Calculated properties

Au<sub>3</sub>Ca<sub>2</sub>In<sub>2</sub>Pd (No. 156) was studied in MACE-MPA-0 (machine-learned potential), where its bulk modulus equals 60 GPa.
AuCu<sub>5</sub>Pt<sub>4</sub> (No. 123) was studied in EAM (force field), where its bulk modulus equals 177 GPa.
Within AM05, Au5Zn (P-62m) is found to have a bulk modulus of 166 GPa.
SrMgSb (I4/mmm) was studied in MACE-MPA-0 (machine-learned potential), where its bulk modulus equals 39 GPa.
Co<sub>2</sub>Si<sub>6</sub>Ti (No. 164) was studied in PET-OMat-S (machine-learned potential), where its bulk modulus equals 140 GPa.
Mo<sub>8</sub>W (No. 139) was studied in EAM (force field), where its bulk modulus equals 274 GPa.
In3AlP2Sb2 (Amm2) was studied in PET-MAD-S 1.6 (machine-learned potential), where its bulk modulus equals 55 GPa.
Within PET-OMat-S (machine-learned potential), NaSe<sub>2</sub>Yb (No. 194) is found to have a bulk modulus of 41 GPa.
Within DFT-r2SCAN, HfTiCl6 (Fm-3m) is found to have a bulk modulus of 43 GPa.
Ge5S4Se (I4/m) was studied in DFT-PBEsol, where its bulk modulus equals 70 GPa.
Within PET-OMat-S (machine-learned potential), Mg<sub>3</sub>Se<sub>2</sub>Te<sub>2</sub>Zn (No. 160) is found to have a bulk modulus of 40 GPa.
Al<sub>5</sub>As<sub>4</sub>Bi (No. 82) was studied in PET-OMAD-S (machine-learned potential), where its bulk modulus equals 61 GPa.
Ag<sub>7</sub>Mg (No. 69) was studied in DFT-r2SCAN, where its bulk modulus equals 95 GPa.
Within PET-OMat-S (machine-learned potential), Cr<sub>2</sub>N<sub>4</sub>TiV (No. 8) is found to have a bulk modulus of 250 GPa.
Cd<sub>2</sub>HgS<sub>3</sub> (No. 9) was studied in PET-OMat-S (machine-learned potential), where its bulk modulus equals 52 GPa.
Within DFT-PBEsol, CoCuSe<sub>4</sub>Sn (No. 74) (fixed CuCoSnS<sub>4</sub> cell) is found to have a bulk modulus of 165 GPa.
CdGeO<sub>6</sub>Te (No. 162) was studied in MACE-MPA-0 (machine-learned potential), where its bulk modulus equals 52 GPa.
Ba<sub>3</sub>Bi<sub>4</sub>Cu<sub>2</sub>Mg<sub>2</sub> (No. 164) was studied in SevenNet-l3i5+D3(BJ) (machine-learned potential), where its bulk modulus equals 43 GPa.
InAg2Sn4 (C2/m) (on the lattice of PdAg2Sn4) was studied in DFT-r2SCAN, where its bulk modulus equals 100 GPa.
Within DFT-PBEsol, FNiO<sub>3</sub>Sr<sub>2</sub> (No. 129) is found to have a bulk modulus of 114 GPa.
NPbTi<sub>2</sub> (No. 166) was studied in PET-MAD-S 1.6 (machine-learned potential), where its bulk modulus equals 111 GPa.
Within PET-OMat-S (machine-learned potential), Cu<sub>3</sub>MoTe<sub>4</sub> (No. 215) is found to have a bulk modulus of 27 GPa.
Co<sub>2</sub>TiZr (No. 225) was studied in N12, where its bulk modulus equals 149 GPa.
Al<sub>2</sub>S<sub>3</sub> (No. 109) was studied in DFT-HSE06, where its bulk modulus equals 33 GPa.
Y3PtAg2 (P4/mmm) was studied in MACE-MPA-0 (machine-learned potential), where its bulk modulus equals 72 GPa.
CaCdCu<sub>4</sub>O<sub>6</sub> (No. 11) was studied in SevenNet-l3i5 (machine-learned potential), where its bulk modulus equals 65 GPa.
NbCu3 (Fm-3m) was studied in PET-MAD-S 1.6 (machine-learned potential), where its bulk modulus equals 164 GPa.
Within PET-OMAD-S (machine-learned potential), Al<sub>12</sub>Cu<sub>2</sub>LaSr (No. 139) is found to have a bulk modulus of 69 GPa.
Within SevenNet-l3i5 (machine-learned potential), Li4RuO4 (I4/m) is found to have a bulk modulus of 67 GPa.
CaH<sub>2</sub>S<sub>2</sub> (No. 164) was studied in vdW-DF, where its bulk modulus equals 19 GPa.
MnNiSn (No. 63) was studied in PET-OMat-S (machine-learned potential), where its bulk modulus equals 100 GPa.
Within SevenNet-0 (machine-learned potential), Mg<sub>2</sub>ScZr<sub>2</sub> (No. 139) (remark: doubtful: it relaxed to a cell whose proportions differ from the given one's by over 8%) is found to have a bulk modulus of 67 GPa.